First-principles data

We ran PBEsol on NbY2KO6 [R3] (remark: doubtful) and found that its directional harmonic mean hole mass ⟨1/mh*⟩⁻¹ is 2.508 mₑ.
When VCu2AuSe4 [P-42m] is calculated with mBEEF, the directional harmonic mean hole mass ⟨1/mh*⟩⁻¹ is 0.517 mₑ.
When V2Mg2O7 [C2/m] is calculated with EV93, the directional harmonic mean hole mass ⟨1/mh*⟩⁻¹ is 2.439 mₑ.
When RbKS [P4_2/mmc] is calculated with r2SCAN, the directional harmonic mean hole mass ⟨1/mh*⟩⁻¹ is 2.676 mₑ.